r2SCAN run on LaGaAl3 (I4mm) finished: ΔHf = -0.47 eV/atom
SCAN+rVV10 run on aluminium monoxycarbide (I-42d) finished: ΔHf = -1.49 eV/atom
WC run on Ba2HfPtO6 (Fm-3m) (remark: doubtful: it includes the strain energy of another functional's geometry) finished: ΔHf = -2.51 eV/atom
optB88-vdW run on Co2AlNi2 (C2/m) (remark: doubtful: it includes the strain energy of another functional's geometry) finished: ΔHf = -0.21 eV/atom
MACE-MPA-0 (machine-learned potential) run on CaGeN (P4/nmm) finished: ΔHf = -0.70 eV/atom
SevenNet-0 (machine-learned potential) run on Ca2Pd3Si (R-3m) finished: ΔHf = -0.83 eV/atom
LDA run on NaPt2Te3 (R-3m) finished: ΔHf = -0.46 eV/atom
HSE06 run on Zr3Ga (Pm-3n) finished: ΔHf = -0.30 eV/atom
PBEsol run on YNi4Ge (Cmmm) finished: ΔHf = -0.54 eV/atom
r2SCAN run on AgSF6 (Fm-3m) finished: ΔHf = -1.43 eV/atom
LDA run on TiV2Si2C5 (P3m1) finished: ΔHf = 0.01 eV/atom
r2SCAN+SOC run on La2AuSi (Amm2) finished: ΔHf = -0.84 eV/atom
OFR2 run on ScZrIn (I4mm) finished: ΔHf = -0.33 eV/atom
r2SCAN+rVV10 run on VNiIrPt (Pmmm) finished: ΔHf = -0.41 eV/atom
HSE06 run on Ra2ZnF6 (P-3m1) finished: ΔHf = -3.45 eV/atom
rSCAN run on MgLaZn2In (I-4m2) (remark: doubtful: it includes the strain energy of another functional's geometry) finished: ΔHf = -0.43 eV/atom
PBEsol run on Cu2CdSnTe2S2 (Fmm2) finished: ΔHf = -0.26 eV/atom
PET-MAD-S 1.6 (machine-learned potential) run on Cu2GaBTe3Se (P1) finished: ΔHf = -0.17 eV/atom
MS0 run on LuAuO (P4/nmm) finished: ΔHf = -2.31 eV/atom
PBEsol run on MoRu3Cu2 (P4/mmm) finished: ΔHf = 0.30 eV/atom
r2SCAN run on HgZn3Se2Te2 (R3m) finished: ΔHf = -0.53 eV/atom
PET-OMAD-S (machine-learned potential) run on SnSTe (P6_3mc) (remark: doubtful: it includes the strain energy of another functional's geometry) finished: ΔHf = -0.17 eV/atom
LDA run on YCuAs (P-6m2) finished: ΔHf = -0.96 eV/atom
PBEsol run on half-Heusler NbIrGe finished: ΔHf = -0.61 eV/atom
optB88-vdW run on ZrMoN (P4/nmm) finished: ΔHf = -1.33 eV/atom
PBEsol+D3 run on LiCa2AsO (P4/mmm) finished: ΔHf = -2.03 eV/atom
r2SCAN run on Sn5Se4Te (Immm) finished: ΔHf = -0.37 eV/atom
HSE06 run on KCuTe (Cmcm) (remark: doubtful: the cell isn't fully relaxed) finished: ΔHf = -0.67 eV/atom
HSE06 run on ZrTaRu2 (P4/mmm) finished: ΔHf = -0.66 eV/atom
r2SCAN-L run on Rb4SSe (R-3m) (remark: doubtful: it includes the strain energy of another functional's geometry) finished: ΔHf = -1.19 eV/atom
PBEsol run on Ta3GeAs5 (C2) finished: ΔHf = -0.19 eV/atom
SG4 run on LaHfRh2 (P4/mmm) finished: ΔHf = -0.72 eV/atom